First-principles data

At the vdW-DF2 level, W(110) with adsorbed N2 and no other surface species or termination layer (adsorbed without dissociation, 0.88/nm²) shows a length of the shortest adsorbate-to-surface N-W bond of 2.11 Å.